First-principles data

amorphous InGaZnO4, O atom (bonded to 1 In, 2 Ga and 1 Zn; to 1 In, 1 Ga and 1 Zn without the defect; 2.64 Å from the defect) at interstitial H (charge -1; as H on metal; nearest metals Ga at 1.5 Å, Zn at 2.3 Å, Ga at 2.5 Å, Ga at 2.9 Å and Zn at 3.0 Å) / r2SCAN (remark: such values missed their lab check; a learned potential made the glass; the structure isn't a minimum in HSE06; usually not the lowest form at this charge) / ¹⁷O quadrupole coupling C_Q (eQV_zz/h) -0.94 MHz / asymmetry parameter of the nuclear quadrupole interaction 0.85